{"compound": "S-segregated Σ13(134) copper grain boundary (interstitial position 1)", "method": "r2SCAN meta-GGA", "segregation energy normalized by the number of defects [eV]": -0.788, "boundary energy γ [J m⁻²]": 0.571, "excess free volume [Å]": 0.695}
{"compound": "C-substituted (21-30) grain boundary of Ru (small-volume site)", "method": "PET-MAD (a learned potential)", "segregation energy normalized by the number of defects [eV]": -0.345, "excess free volume [Å]": 0.306}
{"compound": "Σ5(210) grain boundary in Cu with its roomy atom taken out and its tight atom taken out, in a 2-fold cell", "method": "PET-MAD (a learned potential)", "segregation energy normalized by the number of defects [eV]": -1.19, "boundary energy γ [J m⁻²]": 0.973, "excess free volume [Å]": 0.337}